Cu1 In1 N2 Zr4 (P-6m2, #187) was studied in r²SCAN, where its electrons per atom (filled shells, In 5p) equals 2.2, its band centre from the Fermi level (filled shells, In 5p) equals -2.56 eV, its electrons per atom (filled shells, N 2p) equals 4.0 and its band centre from the Fermi level (filled shells, N 2p) equals -5.18 eV.
Within r²SCAN, Pt1 Rh1 Sb1 (F-43m, #216) is found to have an electrons per atom (filled shells, Sb 5p) of 3.2 and a band centre from the Fermi level (filled shells, Sb 5p) of -5.33 eV.
Within r²SCAN, Sc2Hf2N3 (C2/m) is found to have an electrons per atom (filled shells, Sc 3d) of 1.7, a band centre from the Fermi level (filled shells, Sc 3d) of -3.01 eV, an electrons per atom (filled shells, Hf 5d) of 2.5, a band centre from the Fermi level (filled shells, Hf 5d) of -3.19 eV, an electrons per atom (filled shells, N 2p) of 4.2 and a band centre from the Fermi level (filled shells, N 2p) of -4.77 eV.
Within r²SCAN, Al1 Bi1 O3 (C2/c, #15) is found to have an electrons per atom (filled shells, O 2p) of 5.1 and a band centre from the valence band top (filled shells, O 2p) of -2.73 eV.
Within r²SCAN, Bi1 Ga2 Pt3 (Cmcm, #63) is found to have an electrons per atom (filled shells, Pt 5d) of 9.0, a band centre from the Fermi level (filled shells, Pt 5d) of -3.60 eV, an electrons per atom (filled shells, Ga 4s) of 1.3, a band centre from the Fermi level (filled shells, Ga 4s) of -6.87 eV, an electrons per atom (filled shells, Ga 4p) of 2.0 and a band centre from the Fermi level (filled shells, Ga 4p) of -3.95 eV.
Within r²SCAN, Ga6 In1 Mg2 (Immm, #71) is found to have an electrons per atom (filled shells, In 5s) of 1.3, a band centre from the Fermi level (filled shells, In 5s) of -4.15 eV, an electrons per atom (filled shells, In 5p) of 1.4, a band centre from the Fermi level (filled shells, In 5p) of -4.20 eV, an electrons per atom (filled shells, Ga 4s) of 1.1 and a band centre from the Fermi level (filled shells, Ga 4s) of -6.56 eV.
Within r²SCAN, In2 La1 Y9 (P4/mmm, #123) is found to have an electrons per atom (filled shells, In 5s) of 1.2, a band centre from the Fermi level (filled shells, In 5s) of -5.63 eV, an electrons per atom (filled shells, In 5p) of 2.6 and a band centre from the Fermi level (filled shells, In 5p) of -1.67 eV.
Within r²SCAN, Ti6FeNi (I4/mmm) is found to have an electrons per atom (filled shells, Ti 3d) of 3.0, a band centre from the Fermi level (filled shells, Ti 3d) of -1.38 eV, an electrons per atom (filled shells, Fe 3d) of 7.0, a band centre from the Fermi level (filled shells, Fe 3d) of -1.82 eV, an electrons per atom (filled shells, Ni 3d) of 8.8 and a band centre from the Fermi level (filled shells, Ni 3d) of -2.75 eV.
Within r²SCAN+rVV10, InSnSb (P3m1) is found to have an electrons per atom (filled shells, In 5s) of 1.4, a band centre from the Fermi level (filled shells, In 5s) of -4.87 eV, an electrons per atom (filled shells, In 5p) of 1.6, an electrons per atom (filled shells, Sn 5s) of 1.5, a band centre from the Fermi level (filled shells, Sn 5s) of -7.05 eV and an electrons per atom (filled shells, Sn 5p) of 2.4.
Within r²SCAN, Bi1 O1 Se2 Te1 (P4/nmm, #129) is found to have an electrons per atom (filled shells, Bi 6s) of 1.9, a band centre from the Fermi level (filled shells, Bi 6s) of -10.39 eV, an electrons per atom (filled shells, Bi 6p) of 1.5, a band centre from the Fermi level (filled shells, Bi 6p) of -4.81 eV, an electrons per atom (filled shells, O 2p) of 5.0 and a band centre from the Fermi level (filled shells, O 2p) of -4.31 eV.
B1 Ca1 Co1 (P4/nmm, #129) was studied in r²SCAN+rVV10, where its electrons per atom (filled shells, Co 3d) equals 7.9, its band centre from the Fermi level (filled shells, Co 3d) equals -2.38 eV, its electrons per atom (filled shells, B 2p) equals 2.8 and its band centre from the Fermi level (filled shells, B 2p) equals -3.37 eV.
Br2 Cl4 K2 V1 (I4/m, #87) was studied in r²SCAN+U+rVV10, where its electrons per atom (filled shells, K 3p) equals 6.0, its band centre from the valence band top (filled shells, K 3p) equals -11.89 eV, its electrons per atom (filled shells, V 3d) equals 3.4, its band centre from the valence band top (filled shells, V 3d) equals -2.60 eV, its electrons per atom (filled shells, Br 4p) equals 5.5 and its band centre from the valence band top (filled shells, Br 4p) equals -1.39 eV.
O13 Te5 Yb2 (P-1, #2) was studied in r²SCAN+rVV10, where its electrons per atom (filled shells, Yb 5d) equals 1.2, its band centre from the valence band top (filled shells, Yb 5d) equals -3.53 eV, its electrons per atom (filled shells, Yb 4f) equals 13, its band centre from the valence band top (filled shells, Yb 4f) equals -1.48 eV, its electrons per atom (filled shells, Te 5s) equals 1.4 and its band centre from the valence band top (filled shells, Te 5s) equals -8.14 eV.
Within r²SCAN, Rb2 Rh3 S4 (Fmmm, #69) is found to have an electrons per atom (filled shells, Rb 4p) of 6.0, a band centre from the valence band top (filled shells, Rb 4p) of -11.53 eV, an electrons per atom (filled shells, Rh 4d) of 8.0, a band centre from the valence band top (filled shells, Rh 4d) of -2.54 eV, an electrons per atom (filled shells, S 3p) of 4.6 and a band centre from the valence band top (filled shells, S 3p) of -3.81 eV.
Ga1 In1 Sr6 (I4/mmm, #139) was studied in r²SCAN, where its electrons per atom (filled shells, Ga 4p) equals 2.9 and its band centre from the Fermi level (filled shells, Ga 4p) equals -1.11 eV.
CuMnIn4S8 (R3m) was studied in r²SCAN, where its electrons per atom (filled shells, In 5p) equals 1.5, its electrons per atom (filled shells, S 3p) equals 4.7 and its band centre from the Fermi level (filled shells, S 3p) equals -3.23 eV.
Cu1 K1 Se3 Te1 (P2_1/m, #11) was studied in r²SCAN+rVV10, where its electrons per atom (filled shells, Te 5p) equals 3.2, its electrons per atom (filled shells, Se 4p) equals 4.7 and its band centre from the Fermi level (filled shells, Se 4p) equals -3.33 eV.
Within r²SCAN, Ga4 Pt6 Sr1 (P-6m2, #187) is found to have an electrons per atom (filled shells, Pt 5d) of 9.0, a band centre from the Fermi level (filled shells, Pt 5d) of -3.58 eV, an electrons per atom (filled shells, Ga 4s) of 1.2, a band centre from the Fermi level (filled shells, Ga 4s) of -7.32 eV, an electrons per atom (filled shells, Ga 4p) of 2.2 and a band centre from the Fermi level (filled shells, Ga 4p) of -4.28 eV.
Within r²SCAN+rVV10, Ag1 I1 Te3 (Pmna, #53) is found to have an electrons per atom (filled shells, I 5p) of 5.5 and a band centre from the valence band top (filled shells, I 5p) of -2.23 eV.
Within r²SCAN, N1 Rh2 Ta4 (Fd-3m, #227) is found to have an electrons per atom (filled shells, Ta 5d) of 3.8, a band centre from the Fermi level (filled shells, Ta 5d) of -2.98 eV, an electrons per atom (filled shells, Rh 4d) of 8.2, a band centre from the Fermi level (filled shells, Rh 4d) of -3.52 eV, an electrons per atom (filled shells, N 2p) of 4.1 and a band centre from the Fermi level (filled shells, N 2p) of -6.44 eV.
Within r²SCAN, Mg5 Pd4 Zn1 (P4/mmm, #123) is found to have an electrons per atom (filled shells, Pd 4d) of 9.7, a band centre from the Fermi level (filled shells, Pd 4d) of -3.24 eV, an electrons per atom (filled shells, Zn 3d) of 10 and a band centre from the Fermi level (filled shells, Zn 3d) of -7.61 eV.
Fe1 H7 Li3 (Cm, #8) was studied in r²SCAN, where its electrons per atom (filled shells, Fe 3d) equals 7.2, its band centre from the valence band top (filled shells, Fe 3d) equals -1.33 eV, its electrons per atom (filled shells, H 1s) equals 1.3 and its band centre from the valence band top (filled shells, H 1s) equals -3.75 eV.
Within r²SCAN+rVV10, C12H13N3O4 (Cc, #9) is found to have an electrons per atom (filled shells, C 2p) of 2.8, a band centre from the valence band top (filled shells, C 2p) of -5.12 eV, an electrons per atom (filled shells, H 1s) of 0.6, a band centre from the valence band top (filled shells, H 1s) of -6.36 eV, an electrons per atom (filled shells, O 2p) of 4.5 and a band centre from the valence band top (filled shells, O 2p) of -4.12 eV.
Within r²SCAN, Bi1 La4 Pt2 (Cmcm, #63) is found to have an electrons per atom (filled shells, La 5d) of 2.0, a band centre from the Fermi level (filled shells, La 5d) of -2.26 eV, an electrons per atom (filled shells, La 4f) of 0.2, a band centre from the Fermi level (filled shells, La 4f) of -2.26 eV, an electrons per atom (filled shells, Pt 5d) of 8.9 and a band centre from the Fermi level (filled shells, Pt 5d) of -3.78 eV.